Calculated properties

formula, space group, theory, magnetic moment per atom [μB/atom]
Ca1 Hf2 N3 O1 Sc1, P4/nmm, r2SCAN meta-GGA, 0.0